Computed values

- AgPdK5O2 (No. 123): MACE-MPA-0 (machine-learned potential) elastic constant C44 6.93 GPa, Poisson's ratio (Hill average) 0.242, longitudinal speed of sound in a polycrystal 3.318 km/s, transverse speed of sound in a polycrystal 1.935 km/s, elastic Debye temperature 204.8 K
- NdHI2 (No. 160): rVV10+SOC (remark: not the ground state; doubtful) hole mass (harmonic mean over directions) 5.849 m_e
- LaFI2 (R3m): r²SCAN+D3(BJ) (remark: doubtful: two programs disagree under rev-vdW-DF2) mean electron effective mass 1.34 electron masses
- Ni6Pt4YLa (No. 71), spin polarization neglected: DFT (PBEsol) lattice constant a 5.084 Å, lattice constant b 8.232 Å, lattice constant c 8.811 Å, density 12.25 g/cm³, mean distance to the nearest neighbour 2.585 Å